Calculated properties

Within PBEsol on HSE06 geometries, the Ga_In–N_O complex in cubic In2O3 (charge +3, spin 1, on the In site with 6 O at a mean 2.19 Å, about C1 symmetry, nucleus: In with 6 O at 2.09 to 2.44 Å, 3.3 Å from the atom with the most spin) (remark: the ground state is unsure) is found to have a NQCC of ¹¹⁵In of 198 MHz and a spin density integrated over the atom's Voronoi cell of 0.011 electrons. The In_Hf–Zr_Hf complex in monoclinic HfO2 (charge +1, spin 1, about C1 symmetry, nucleus: In with 6 O at 2.08 to 2.33 Å, part of the defect, 2.2 Å from the atom with the most spin) was studied in HSE, where its NQCC of ¹¹⁵In equals 125 MHz, its EFG asymmetry (V_xx − V_yy)/V_zz equals 0.87, its spin density integrated over the atom's Voronoi cell equals -0.003 electrons, its spin-up minus spin-down s occupation in the atom's PAW sphere equals -0.008 electrons, its N_p↑ − N_p↓ in the atom's PAW sphere equals -0.008 electrons and its d contribution to the site's PAW-sphere spin magnetisation equals 0.007 electrons.